ωB97X-D3(BJ) gives the transition state for NH3 + Si(OCH3)(OSiH3)3 → Si(OH)(OSiH3)3 + CH3NH2 in the gas phase (singlet path; second reactant: a molecular model of a methoxy group; surface modeled: silica) a length of the developing carbon–nitrogen bond of 2.09 Å and a C–N Mayer bond order (forming bond) of 0.40.
ωB97X-D3(BJ) predicts that gaseous NCO⁻ (singlet, anion of: the neutral radical of the isocyanato ligand) has a C–N interatomic distance of 1.185 Å, a C–O interatomic distance of 1.226 Å and an angle subtended at C by N and O of 180 °.
ωB97X-D3(BJ) gives the product complex for C6H5NH2 + Si(OCH3)(OSiH3)3 → Si(OH)(OSiH3)3 + C6H5NHCH3 in the gas phase (singlet; second reactant: a molecular model of a methoxy group; surface modeled: silica) a r_C–N (bond formed during the reaction) of 1.46 Å and a Mayer bond order for the carbon–nitrogen bond established in the course of the reaction of 1.00.